Crystal & System & Method & Remark & BE(Ti 2p3/2) relative to the Fermi edge with single-line experimental calibration [eV] \\
\hline
clean TiN(100) & surface Ti atom (bonded to 5 N, and to P of the adsorbate; 0.1 Å below the adsorbate-free surface's top heavy atom) beside intact adsorbed PH3, coverage 0.86 per nm² & PBEsol ΔSCF on r²SCAN+rVV10 geometries & its lab check passed, but had no case like this; its calibration, in a metal, may not carry over & 454.75 \\
clean C54-TiSi$_{2}$(001) & surface Ti atom (bonded to 8 Si, and to O of the adsorbate; level with the adsorbate-free surface's top heavy atom) beside intact adsorbed EtOH, coverage 0.64 per nm² & PBEsol ΔSCF on r²SCAN+rVV10 geometries & its lab check passed, but had no case like this; the thin slab distorts; the surface is metastable, as it has a lower form; its calibration, in a metal, may not carry over & 454.03 \\